PrAgSb2 [#129] / r2SCAN / formation energy per atom -0.8 eV atom⁻¹